When Ge6NbTe8 [R-3] is calculated with rev-vdW-DF2, the density of states within about 0.4 eV of the Fermi level is 0.489 states/eV per atom. When FeCo8 [I4/mmm] is calculated with GGA-PBEsol, the bulk modulus is 239 GPa. When Cu2ZnSnS2Se2 [P1] (P1 configuration, 50% heteroatomic pairs) is calculated with MS-B86bl (remark: doubtful: it includes the strain energy of another functional's geometry), the energy relative to the C2 order is 4.329 meV/atom. When Hf4TeS [Pmma] is calculated with HSE, the density of states within about 0.4 eV of the Fermi level is 0.360 states/eV per atom.